Relaxed structures from a DFT study of the gas-phase protolysis VOCl3 + H2O2 → VO(OOH)Cl2 + HCl

They can include metastable forms and fragments. Learned potentials proposed many of the starting structures.

A free molecule (2 Cl, 1 H, 3 O and 1 V atoms, singlet), relaxed in ωB97X-D3(BJ):
7
pbc="F F F"
V -0.589 0.388 -0.183
Cl -2.038 -0.418 1.174
Cl -0.386 -0.766 -1.991
O -1.042 1.802 -0.572
O 0.999 0.674 0.55
O 1.202 -0.708 0.849
H 1.853 -0.971 0.174
